Ag2MgSnS4 (space group #82) by DFT-HSE06 -> electronic part of the relative permittivity (εel) 5.34, n 2.31, birefringence 0.033, sub-bandgap reflectance 0.157, optical polarizability 27.0 Å³ per formula unit